Calculated properties

G₀W₀@r²SCAN, before the exciton gives KMgHF2 (space group Pmma) a theoretical E<sub>g</sub> (G0W0, no excitonic correction) of 8.48 eV. DD-r²SCANH with spin-orbit coupling gives CdGa<sub>2</sub>SiP<sub>4</sub> (space group I-42m, no. 121) a theoretical E<sub>g</sub> of 2.21 eV. r2SCAN meta-GGA predicts that A15 Nb<sub>3</sub>Ga (space group Pm-3n, no. 223) has a density of 8.40 g/cm^3, an E<sub>compound</sub> − E<sub>competing</sub> phases of 45 meV/atom, a crystal binding energy relative to isolated atoms of 5.77 eV per atom and a D(E<sub>F</sub>) of 1.55 per eV per atom. DFT (PBEsol) predicts that a (212)-oriented HfZn<sub>2</sub>Al surface (space group P4/mmm, no. 123) has a surface formation energy of 2.06 J m-2.